{"formula": "Ti on Si's site near the interface of nitrided SiO2 on the polar faces of 4H-SiC", "case": "3.1 Å into 4H-SiC from interface 1, Si face (0001) of 4H-SiC against nitrided SiO2", "xc": "HISS", "remark": "one site in one model; shallow levels aren't counted", "favoured charge state with the Fermi energy at the 4H-SiC VBM [e]": 0.00, "defect charge state with the Fermi level at the conduction band edge of 4H-SiC [e]": -1}